Simulation summary

PBEsol run on wolframite-type scandium tantalate [P2/c, monoclinic], (110)-oriented surface, 7.3 Å film finished: electron affinity = 3.31 eV
PBEsol run on RhAsS [P213], (001) surface, 5.8 Å film finished: electron affinity = 4.69 eV
HSE06 run on Ag2KSbSe4 [I-42m, tetragonal], (100)-oriented surface, 14.0 Å film finished: electron affinity = 4.01 eV
HSE06 run on AuTlI6 [C2/m, monoclinic], (010)-oriented surface, 11.2 Å film finished: electron affinity = 4.46 eV
PBEsol run on lithium magnesium nitride [F-43m, cubic], (110)-oriented surface, 5.3 Å film finished: electron affinity = 3.23 eV
r2SCAN+rVV10 run on ZnTiO3 [Cmc21], (010) surface, 6.8 Å film finished: electron affinity = 4.04 eV
HSE06 run on Ti2CaSrO6 [I-42m, tetragonal], (100)-oriented surface, 8.1 Å film finished: electron affinity = 3.21 eV
PBEsol run on potassium aurate [Cmcm, orthorhombic], (100)-oriented surface, 10.8 Å film finished: electron affinity = 2.96 eV
HISS run on Al3B2As5 [I-4m2, tetragonal], (100)-oriented surface, 3.7 Å film finished: electron affinity = 3.51 eV
HISS+SOC run on TlScGeBr6 [P312, trigonal], (11-20)-oriented surface, 3.5 Å film finished: electron affinity = 3.68 eV
LDA run on silver indium diselenide, (11-20)-oriented slab, about 9 Å thick (on the ordered crystal's own axes), with S for the outermost Se finished: electron affinity = 5.06 eV
HSE06 run on WAl2O6 [P-31m, trigonal], (11-20)-oriented surface, 4.8 Å film finished: electron affinity = 3.91 eV
BEEF-vdW run on ZnHgMgTe3 [Cm, monoclinic], (010)-oriented surface, 8.9 Å film finished: electron affinity = 4.01 eV
r2SCAN run on aluminum antimonide [P4_2/mnm, tetragonal], (100)-oriented surface, 11.2 Å film finished: electron affinity = 4.66 eV [measured: AlSb (zincblende, F-43m): electron affinity 3.6 eV (300 K)]
PBEsol run on ordered InP0.5As0.5 [Pca2_1, orthorhombic], (100)-oriented surface, 10.9 Å film finished: electron affinity = 4.40 eV
HSE12 run on InYSe3 [P2_1/m, monoclinic], (100)-oriented surface, 13.9 Å film finished: electron affinity = 3.48 eV